NiCu2Al [Cmmm] was studied in EAM (force field) (remark: doubtful: it relaxed to a cell whose proportions differ from the given one's by over 8%), where its shear modulus (Hill average) equals 23.53 GPa, its Young's modulus (Hill average) equals 63.89 GPa, its Poisson's ratio (Hill average) equals 0.358, its longitudinal speed of sound in a polycrystal equals 3.926 km/s, its transverse speed of sound in a polycrystal equals 1.847 km/s and its elastic Debye temperature equals 264.5 K.